Calculated properties

Compound, System, Functional, Remark, Gibbs energy of activation at 25 °C taken as the largest increase from the reactants or any preceding minimum [kJ mol⁻¹], Common logarithm of the transition-state theory (TST) rate per bond per second in 1 molar etchant at 25 °C
Si-Si bond oxidation by Cl₂ in water (silicon cluster model SiH₂(SiH₃)-SiH₃), "3 further explicit waters, etchant at 1 mol/L, one-step oxidation", r2SCAN-D4/SMD//B3LYP-D4, this method missed its lab check, 78.8, -1.0